{"formula": "tetragonal Sr₅Se₄Te", "sg": "No. 87", "xc": "PET-OMat-S+D3(BJ) (machine-learned potential)", "formation energy from the elements [eV per atom]": -2.03}
{"formula": "orthorhombic LuO₂", "sg": "No. 71", "xc": "DFT-LDA", "calculated E_g (direct) [eV]": 3.280}